DFT results

AgBiSnS4 (Imma, #74) was studied in r²SCAN and r²SCAN+rVV10, where its max. polar LO freq. equals 317 cm⁻¹.
Within r2SCAN, samarium oxyfluoride (R-3m, #166) is found to have a max. polar LO freq. of 566 cm⁻¹.
Within r2SCAN, Ba2Ti6O11N2 (Cm) is found to have a max. polar LO freq. of 884 cm⁻¹.
Within r2SCAN, LaYO2Se (P21/m, #11) is found to have a max. polar LO freq. of 558 cm⁻¹.
Sr3GeO (Imma) was studied in r²SCAN and r²SCAN+rVV10, where its max. polar LO freq. equals 360 cm⁻¹.
Sc6SeO12 (R-3) was studied in r2SCAN, where its max. polar LO freq. equals 747 cm⁻¹.
Within r²SCAN and HSE06, BaMgF6 (C2/m, #12) is found to have a max. polar LO freq. of 590 cm⁻¹.
W3MoSe2S6 (P-6m2, #187) was studied in r²SCAN and r²SCAN+rVV10, where its max. polar LO freq. equals 468 cm⁻¹.
silver aluminum disulfide (Pna21, #33) was studied in r2SCAN, where its max. polar LO freq. equals 496 cm⁻¹.
barium nickel tantalate (P-3m1, #164) was studied in r²SCAN+U and HSE06, where its max. polar LO freq. equals 814 cm⁻¹.
Within r²SCAN and r²SCAN+rVV10, Au2SeS (Cm, #8) is found to have a max. polar LO freq. of 338 cm⁻¹.
half-Heusler ZrIrAs (F-43m, #216) was studied in r2SCAN, where its max. polar LO freq. equals 238 cm⁻¹.